{"formula": "orthorhombic MgThN₂", "sg": "Pmmn", "xc": "PET-OMat-S+D3(BJ) (machine-learned potential)", "shear modulus (Hill average) [GPa]": 51.25, "Young's modulus (Hill average) [GPa]": 130.7, "Poisson's ratio (Hill average)": 0.276, "longitudinal speed of sound in a polycrystal [km/s]": 4.646, "transverse speed of sound in a polycrystal [km/s]": 2.587, "elastic Debye temperature [K]": 344.6}
{"formula": "K4Pd2SO5", "sg": "Cm", "xc": "SevenNet-l3i5 (machine-learned potential)", "shear modulus (Hill average) [GPa]": 18.20, "Young's modulus (Hill average) [GPa]": 49.13, "highest zone-centre vibration of the computed cell [cm⁻¹]": 474.9, "Poisson's ratio (Hill average)": 0.349, "longitudinal speed of sound in a polycrystal [km/s]": 4.440, "transverse speed of sound in a polycrystal [km/s]": 2.136}